Simulation summary

crystal & system & theory & remark & ΔE$_{rxn}$ (electronic) [eV] & ΔG$_{rxn}$ (200 °C, each gas at 1 bar) [eV] & ΔG$_{rxn}$ (300 °C, each gas at 1 bar) [eV] & ΔG$_{rxn}$ (400 °C, each gas at 1 bar) [eV] \\
\hline
reaction NbCp(CO)4(g) + 2 SiH4(g) → NbSi2(s) + 5/2 C2H2(g) + 4 CO(g) + 4 H2(g) & - & RPBE//rev-vdW-DF2 & this method missed its lab check, putting depositions too far uphill & 6.70 & 1.21 & 0.18 & -0.85 \\
reaction Ir(CH2CHCHCH2)Cp(g) + 9 NH3(g) → Ir(s) + 9 HCN(g) + 29/2 H2(g) & - & optB88-vdW//rev-vdW-DF2 & this method missed its lab check, putting depositions too far uphill & 16.47 & 4.52 & 2.72 & 0.88 \\
reaction RhH(PF3)4(g) + 1/2 Si2H6(g) → RhSi(s) + 4 PF3(g) + 2 H2(g) & - & optB88-vdW//rev-vdW-DF2 & this method missed its lab check, putting depositions too far uphill & 0.15 & -3.16 & -3.77 & -4.38 \\
reaction Mo(C$_6$H$_6$)$_2$(g) + 2 SiH$_4$(g) → MoSi$_2$(s) + 2 C$_6$H$_6$(g) + 4 H$_2$(g) & - & r²SCAN+rVV10//rev-vdW-DF2 & this method missed its lab check, putting depositions too far uphill & -3.32 & -5.08 & -5.43 & -5.78 \\
reaction 5 CoSi(s) + Co(tmeda)Cl2(g) → 3 Co2Si(s) + 1/2 Si3N4(s) + 2 C(s) + 1/2 SiCl4(g) + 4 CH4(g) & tmeda: tetramethylethylenediamine & optB88-vdW//rev-vdW-DF2 & this method missed its lab check, putting depositions too far uphill & -5.68 & -8.23 & -8.67 & -9.10 \\
reaction Ru(PhEt)(chd)(g) + 14 O2(g) → Ru(s) + 14 CO2(g) + 9 H2(g) & PhEt: ethylbenzene, chd: 1,3-cyclohexadiene & optB88-vdW//rev-vdW-DF2 & this method missed its lab check, putting depositions too far uphill & -55.38 & -61.02 & -61.93 & -62.87 \\
the reaction MoF6(g) + 3 H2O(g) → Mo(s) + 3/2 O2(g) + 6 HF(g) & - & RPBE//rev-vdW-DF2 & this method missed its lab check, putting depositions too far uphill & 8.22 & 5.71 & 5.23 & 4.74 \\
reaction 6 Al(N(CH3)2)3(g) + TiCpCl3(g) → Al3Ti(s) + 3 AlCl(g) + 18 CH3NCH2(g) + 5/2 C2H2(g) + 9 H2(g) & - & optB88-vdW//rev-vdW-DF2 & this method missed its lab check, putting depositions too far uphill & 36.27 & 14.16 & 10.29 & 6.40 \\
reaction Rh(EtCp)(chd)(g) + 13/2 N2H4(g) → Rh(s) + 13 HCN(g) + 15 H2(g) & chd: 1,3-cyclohexadiene & optB88-vdW//rev-vdW-DF2 & this method missed its lab check, putting depositions too far uphill & 14.30 & -3.69 & -6.58 & -9.51 \\
reaction TiBr4(g) + 1/2 H2(g) + NH3(g) → TiN(s) + 4 HBr(g) & - & r²SCAN+rVV10//rev-vdW-DF2 & this method missed its lab check, putting depositions too far uphill & 2.09 & 0.92 & 0.75 & 0.58 \\
reaction TiBr4(g) + 5/2 [AlCl3]2(g) + 7/2 H2(g) → TiAl(s) + 4 AlBrCl2(g) + 7 HCl(g) & - & RPBE//rev-vdW-DF2 & this method missed its lab check, putting depositions too far uphill & 9.11 & 5.86 & 5.21 & 4.57 \\
reaction 10 TaN(s) + N2H4(g) → 2 Ta5N6(s) + 2 H2(g) & - & rev-vdW-DF2 & not checked against measurements & -1.92 & -3.01 & -3.12 & -3.24 \\